At the r²SCAN+U level, CsNpVCl6 in P312 shows a Cs 5p orbital occupancy per atom of 6.0, a cesium 5p band centre (filled states only, valence band top at zero) of -8.08 eV, a Np 6d orbital occupancy per atom of 1.6, a Np 5f orbital occupancy per atom of 4.2, a neptunium 5f band centre (filled states only, valence band top at zero) of -0.39 eV and a V 3d orbital occupancy per atom of 3.6.
According to r²SCAN+rVV10, tetragonal PaCl4 in I41/amd, tetragonal has a Pa 6d orbital occupancy per atom of 2.1, a Pa 5f orbital occupancy per atom of 1.7, a protactinium 5f band centre (filled states only, valence band top at zero) of -1.52 eV, a Cl 3p orbital occupancy per atom of 5.2 and a chlorine 3p band centre (filled states only, valence band top at zero) of -3.94 eV.
At the r²SCAN level, La3Ru4P4 in Immm shows a P 3p orbital occupancy per atom of 3.4 and a centre of gravity of the occupied P 3p states with respect to the Fermi energy of -4.34 eV.
At the r²SCAN level, TiV2Co9 in P4/mmm shows a Ti 3d orbital occupancy per atom of 3.0, a centre of gravity of the occupied Ti 3d states with respect to the Fermi energy of -2.69 eV, a V 3d orbital occupancy per atom of 3.9, a centre of gravity of the occupied V 3d states with respect to the Fermi energy of -2.86 eV, a Co 3d orbital occupancy per atom of 7.8 and a centre of gravity of the occupied Co 3d states with respect to the Fermi energy of -2.42 eV.
According to r²SCAN+rVV10, orthorhombic K2BeTe2 in Ibam, orthorhombic has a K 3p orbital occupancy per atom of 6.0, a potassium 3p band centre (filled states only, valence band top at zero) of -13.70 eV, a Te 5s orbital occupancy per atom of 1.6, a tellurium 5s band centre (filled states only, valence band top at zero) of -9.92 eV, a Te 5p orbital occupancy per atom of 4.8 and a tellurium 5p band centre (filled states only, valence band top at zero) of -1.35 eV.
At the r²SCAN level, rhombohedral Sc8Ge3SbTe4 in R-3m, rhombohedral shows a Sc 3d orbital occupancy per atom of 1.8, a centre of gravity of the occupied Sc 3d states with respect to the Fermi energy of -2.44 eV, a Ge 4s orbital occupancy per atom of 1.5, a centre of gravity of the occupied Ge 4s states with respect to the Fermi energy of -8.42 eV, a Ge 4p orbital occupancy per atom of 3.5 and a centre of gravity of the occupied Ge 4p states with respect to the Fermi energy of -1.97 eV.
According to r²SCAN, monoclinic ZrTi2NiPd3As4 in Pm, monoclinic has a Pd 4d orbital occupancy per atom of 9.2, a centre of gravity of the occupied Pd 4d states with respect to the Fermi energy of -3.72 eV, an As 4s orbital occupancy per atom of 1.6, a centre of gravity of the occupied As 4s states with respect to the Fermi energy of -12.06 eV, an As 4p orbital occupancy per atom of 3.8 and a centre of gravity of the occupied As 4p states with respect to the Fermi energy of -4.17 eV.
At the r²SCAN level, tetragonal La2FeRhSi2 in P-4m2, tetragonal shows a La 5d orbital occupancy per atom of 2.3, a centre of gravity of the occupied La 5d states with respect to the Fermi energy of -2.01 eV, a La 4f orbital occupancy per atom of 0.2, a centre of gravity of the occupied La 4f states with respect to the Fermi energy of -1.79 eV, a Fe 3d orbital occupancy per atom of 6.8 and a centre of gravity of the occupied Fe 3d states with respect to the Fermi energy of -2.19 eV.
At the r²SCAN+U level, monoclinic SrLaCuSbO6 in Pc, monoclinic shows a La 5d orbital occupancy per atom of 1.2, a lanthanum 5d band centre (filled states only, valence band top at zero) of -2.61 eV, a La 4f orbital occupancy per atom of 0.2, a lanthanum 4f band centre (filled states only, valence band top at zero) of -1.79 eV, a Cu 3d orbital occupancy per atom of 9.2 and a copper 3d band centre (filled states only, valence band top at zero) of -3.28 eV.
According to r²SCAN+rVV10, orthorhombic Tb5CoSb2 in Pnma, orthorhombic has a Sb 5p orbital occupancy per atom of 3.8 and a centre of gravity of the occupied Sb 5p states with respect to the Fermi energy of -3.11 eV.
At the r²SCAN level, monoclinic La2Mo3O12 in C2/c, monoclinic shows a La 5d orbital occupancy per atom of 1.0, a lanthanum 5d band centre (filled states only, valence band top at zero) of -2.72 eV, a La 4f orbital occupancy per atom of 0.2, a lanthanum 4f band centre (filled states only, valence band top at zero) of -1.71 eV, a Mo 4d orbital occupancy per atom of 3.4 and a molybdenum 4d band centre (filled states only, valence band top at zero) of -3.59 eV.
According to r²SCAN, triclinic LaNpO4(OH)2 in P-1, triclinic has a La 5d orbital occupancy per atom of 1.0, a lanthanum 5d band centre (filled states only, valence band top at zero) of -2.71 eV, a La 4f orbital occupancy per atom of 0.2, a lanthanum 4f band centre (filled states only, valence band top at zero) of -1.64 eV, a Np 6d orbital occupancy per atom of 1.7 and a neptunium 6d band centre (filled states only, valence band top at zero) of -3.25 eV.
According to r²SCAN, orthorhombic La2Ir3Al9 in Cmcm, orthorhombic has an Al 3p orbital occupancy per atom of 2.1 and a centre of gravity of the occupied Al 3p states with respect to the Fermi energy of -3.47 eV.
At the r²SCAN level, orthorhombic Y12Co5Sn in Immm, orthorhombic shows a Sn 5p orbital occupancy per atom of 3.3 and a centre of gravity of the occupied Sn 5p states with respect to the Fermi energy of -2.09 eV.
According to r²SCAN, hexagonal Hf3Zr2Ga3 in P63/mcm, hexagonal has a Hf 5d orbital occupancy per atom of 2.9, a centre of gravity of the occupied Hf 5d states with respect to the Fermi energy of -1.46 eV, a Zr 4d orbital occupancy per atom of 3.1, a centre of gravity of the occupied Zr 4d states with respect to the Fermi energy of -1.68 eV, a Ga 4s orbital occupancy per atom of 1.1 and a centre of gravity of the occupied Ga 4s states with respect to the Fermi energy of -6.46 eV.
At the r²SCAN level, orthorhombic BaSr2WN4 in Pmn21, orthorhombic shows a Ba 5p orbital occupancy per atom of 5.9, a barium 5p band centre (filled states only, valence band top at zero) of -12.03 eV, a W 5d orbital occupancy per atom of 3.8, a tungsten 5d band centre (filled states only, valence band top at zero) of -3.06 eV, a N 2p orbital occupancy per atom of 4.5 and a nitrogen 2p band centre (filled states only, valence band top at zero) of -1.72 eV.